ωB97X-D3(BJ) predicts that gaseous W(CO)4(thf)⁻ (doublet, anion of: tetracarbonyl(tetrahydrofuran)tungsten) has a max Hirshfeld ρ_spin on one CO ligand of 0.29 and a Hirshfeld spin population on the tetrahydrofuran ligand of 0.04.
TASK on r2SCAN geometries predicts that cubic SrTiO3 (Pm-3m) with H on 1.23% of the O sites (6.2×10²⁰ cm⁻³) (periodic array of neutral dopants, at the undoped r2SCAN lattice, no spin-orbit coupling) (remark: not checked against measurements) has a zone-folding-corrected Fermi velocity ratio vF(doped)/vF(undoped band) of 0.96, a band-unfolding weight on the Fermi surface of 99 %, a H character of the band at the Fermi surface of 0.0 % and a band weight on replaced host atom (undoped, at FS) of 0.0 %.
DFT (r2SCAN) gives a Ga atom (bonded to 5 O; to 6 O without the defect; 2.59 Å from the defect) at interstitial H (charge -1; as a hydroxyl; nearest metals Ga at 2.4 Å, Ga at 2.6 Å, Zn at 2.6 Å, Zn at 2.8 Å and Zn at 3.0 Å) in amorphous Ga-Zn oxide (Ga:Zn = 1:2) (remark: not checked against measurements; a learned potential made the glass; metals trap two of the electrons, and in HSE06 such forms are almost never as stable as charge +1; without the cell's charged background, about 0.2 eV higher per unit of positive charge; with the core hole its sign may differ) an initial-state contribution to the Ga 1s binding energy shift from the average over Ga atoms in the defect-free film of 0.19 eV and a ΔEB(Ga 1s, initial state) with respect to the same site in the defect-free cell of 0.24 eV.
harmonic transition-state theory on RPBE//rev-vdW-DF2 predicts that the decomposition of surface-bound SiCl4 to surface-bound SiCl3 and Cl on Si-terminated PtSi(011) (b < a < c) bearing an Pt precoverage of 10.1 per nm² (surface cell area 1.58 nm²) (remark: the reactant is unbound in this method, so this means little) has a log10 of the rate constant of the forward reaction in s⁻¹ at 200 °C of 9.2, a log10 of the rate constant of the forward reaction in s⁻¹ at 300 °C of 9.8 and a log10 of the rate constant of the forward reaction in s⁻¹ at 400 °C of 10.1.
ωB97M-V//r2SCAN+rVV10 gives the reaction Si(SiH3)4(g) + H* → Si(SiH3)3* + SiH4(g) (exchange with a surface group; the two bonds swap partners) at a surface Ge atom next to Ge on (2×1) phase of H-covered Si(001) (2.36 nm² surface cell) (remark: not checked against measurements) a reaction energy ΔE, separated reactants → separated products of -0.87 eV.
RPBE gives ZrN [Fm-3m] (in shear on (111) along [-1-12], other stresses relaxed) (remark: not checked against measurements; in r2SCAN an instability sets in before the peak) a critical engineering shear strain at the stress peak of 21 %.
r2SCAN + T-matrix and Boltzmann transport predicts that a Pb dopant on a Ga site (Pb_Ga) in ZnInGaO4 [R3m] (modeled as ordered, q = +1 defects at 1E20/cm³, 300 K, single-mode relaxation-time approximation, no phonon scattering by electrons or holes) (remark: this method missed its lab check on dopants that give free carriers; the defect's scattering is probably a little low; the real, disordered material conducts heat much less well) has a phonon frequency f_50 at 50% of the accumulated κph of 1.3 THz and a MFP below which phonons contribute 50% of the lattice thermal conductivity of 200 nm.
optB88-vdW//rev-vdW-DF2 predicts that CH3OH adsorbed on the ZrAl3(110) surface, D0₂₃ structure, Al-terminated (remark: the same calculation in rev-vdW-DF2 missed its lab check) has an adsorption energy, with more negative values meaning stronger binding of -0.81 eV and a formation energy relative to CH4(g), H2O(g) and H2(g) of 0.34 eV.
HSE06 on r2SCAN+rVV10 geometries gives antipolar orthorhombic (Pbca) Hf0.5Zr0.5O2 with Mg on 6.25% of the cation sites and compensating vacancies on 3.12% of the O sites (clamped to the polar phase's (111) plane at -2% biaxial strain, in its own lowest orientation, one quasi-random Hf15Zr15Mg2O62 cell) (remark: not checked against measurements) a highest occupied electronic level measured from that of the polar Pca2_1 film, with energies lined up at the anions of -0.09 eV and an E_CBM − E_CBM(polar Pca21 film), aligned at the anions of -0.21 eV.
r2SCAN ΔSCF on r2SCAN+rVV10 geometries predicts that an O atom (in H5O3Si2; bonded to O and Si; accepting an H bond from O) of the adsorbed product of the step O-SiH2(SiH3)* + O3 → O-SiH(SiH3)(OOOH)* (earlier: Si3H8 binds at O-H and loses SiH3 as SiH4) on α-cristobalite SiO2 (101) with silanol number αOH = 4.9 nm⁻² (single silanols) (coverage 0.61 × 10¹⁴ cm⁻²) (remark: its lab check passed, but had no case like this; the product may have lower forms; less sure, as electrons probably drifted into a level that the hole pulls down) has a BE(O 1s) relative to E_vac of the surface prior to adsorption (single-line experimental calibration) of 538.48 eV, an oxygen 1s core-electron binding energy shift (ΔCEBE) from the same level in the substrate of 0.51 eV and a final-state contribution to the O 1s core-level shift relative to the substrate peak of -0.64 eV.
HSE06 on r2SCAN geometries gives Si on P's site at the In core of the perfect 60° dislocation in InP [F-43m] (Burgers vector 1/2⟨110⟩, line along ⟨110⟩, glide plane (111), core structure: glide set, with a 5/7 ring and a single period, one defect per 16.7 Å of line) (remark: not checked against measurements) a lowest-formation-energy charge state in the dislocation core, EF at midgap of -1 e, a thermodynamically stable defect charge state in bulk, midgap Fermi level of -1 e and a bulk defect level (0/-1) above Ev of 0.14 eV.
DFT (LDA) predicts that a bilayer of BiTeI (Te-Bi-I from the bottom) in AbC AbC stacking (stacking sequence read from the bottom up, capital letters denote anions) (remark: not checked against measurements) has a valence band edge referenced to the upper vacuum level of -5.929 eV and a conduction band minimum relative to the top vacuum level of -4.764 eV.